DFT results

Calculations on a C atom (bonded to 3 H and C; one of 2 alike) of intact adsorbed acetylacetone (enol) on pristine GaAs(110) (adsorbate coverage of 0.74 per nm²) with r²SCAN on r²SCAN+rVV10 geometries yield a Q_Bader of C (ground state) of 0.08 e, a Bader charge on C in the core-hole state, including the charge of the hole of -1.16 e, a screening electrons gained by the adsorbate with the core hole (Bader count, which overstates charge transfer) of 0.16 and a spread of the C 1s initial-state shifts across like atoms (highest minus lowest) of 0.25 eV.

With DD-r²SCAN, we obtain for Re substituting for In in bixbyite diindium trioxide in Ia-3, #206 (lowest formation energy configuration for each q) (remark: not checked against measurements) a charge-state +3 relaxation volume, Fermi level pinned to the valence band edge of 1.3 Å³ and a relaxation volume for q = +3, EF at the CBM of 18.4 Å³.